Formula & System & Method & Remark & Distance from the attacked Sn to the leaving O [Å] & Distance from the attacked Sn to the molecule's F [Å] & Distance from the molecule's F to the transferred H [Å] & Distance from the leaving O to the transferred H [Å] \\
\hline
amorphous ZnSnO3 & reaction Sn-O + HF → Sn-F + H-O of one molecule with one Sn-O bond, at one 2.05 Å bond picked for a low transition state, with the attacked Sn bonded to 6 O, and the leaving O to 3 Sn at angles of 109° and 144° to the bond, at the transition state & r2SCAN+rVV10 & a learned potential made the glass; the attacked bond doesn't fully break & 2.16 & 2.74 & 1.27 & 1.12 \\